First-principles data

LaScS3 in Pnma, #62 by PBEsol -> atomic volume 22.0 Å^3/atom
Bi3As5 in R3m, at 2 GPa by PET-MAD-S 1.6 (machine-learned potential) (remark: doubtful: it relaxed to a cell whose proportions differ from the given one's by over 8%) -> atomic volume 26.6 Å^3/atom